- rhombohedral Mg$_{2}$GaAl$_{3}$O$_{8}$ (magnesium gallium aluminum oxide) [R3m, No. 160], N-for-O substitution (next to 3 Al and 1 Mg), sublattice concentration 1/32: vdW-DF2 M$_{tot}$ per cell 0.999 Bohr magnetons, largest single-site spin moment (m$_{max}$) 0.464 Bohr magnetons
- orthorhombic Si$_{2}$CN$_{4}$ [Aea2, No. 41], Rh-for-Si substitution, dopant: Rh, 25%: r²SCAN+D3(BJ)-ATM M$_{tot}$ per cell 1 Bohr magnetons, largest single-site spin moment (m$_{max}$) 0.396 Bohr magnetons
- SrGeF6 [R-3], neutral F interstitial, 32-atom cell: PBEsol M$_{tot}$ per cell 1 Bohr magnetons, largest single-site spin moment (m$_{max}$) 0.593 Bohr magnetons
- MgSc6HfO12 [C2], neutral Hf-on-Sc antisite (site 2 of 4), 40-atom cell: r²SCAN+D3(BJ)-ATM M$_{tot}$ per cell 1 Bohr magnetons, largest single-site spin moment (m$_{max}$) 0.191 Bohr magnetons
- monoclinic CaAgF$_{4}$ (calcium silver fluoride) [C2/c, No. 15], neutral F self-interstitial, 24 atoms per supercell: PBEsol+SOC M$_{tot}$ per cell 0.995 Bohr magnetons, largest single-site spin moment (m$_{max}$) 0.518 Bohr magnetons, maximum on-site orbital magnetic moment (absolute value) 0.186 Bohr magnetons
- tetragonal In$_{2}$GaAlN$_{4}$ (indium gallium aluminum nitride) [P$\bar{4}$2m, No. 111], neutral Ga vacancy, 32 atoms per supercell: PBEsol+SOC M$_{tot}$ per cell 2.999 Bohr magnetons, largest single-site spin moment (m$_{max}$) 0.400 Bohr magnetons, maximum on-site orbital magnetic moment (absolute value) 0.001 Bohr magnetons
- rutile (titanium dioxide), Br-for-O substitution, dopant: Br, 3.12%: r²SCAN M$_{tot}$ per cell 0.988 Bohr magnetons, largest single-site spin moment (m$_{max}$) 0.129 Bohr magnetons
- trigonal InSbCl$_{6}$ [P312, No. 149], neutral Cl self-interstitial, 24 atoms per supercell: rVV10 M$_{tot}$ per cell 1 Bohr magnetons, largest single-site spin moment (m$_{max}$) 0.454 Bohr magnetons